Q: What does transition-state theory on optB88-vdW//r2SCAN+rVV10 give for Hf(NO3)4 adsorbed on a full inhibitor layer of bis(dimethylamino)dimethylsilane (bound by SiMe2(NMe2)2 → SiC6H17N2* + ½ H2; 1.9 per nm²) on bare Ru(0001) (1.57 nm² cell) (remark: not checked against measurements; the inhibitors move aside, over an unknown barrier; with estimated vibrations)?
A: The Arrhenius E_des for intact molecular desorption at 250 °C is 2.65 eV, the log10 of the molecular desorption rate constant in s⁻¹ at 150 °C is -12.8, the log10 of the molecular desorption rate constant in s⁻¹ at 250 °C is -6.8 and the log10 of the molecular desorption rate constant in s⁻¹ at 350 °C is -2.7.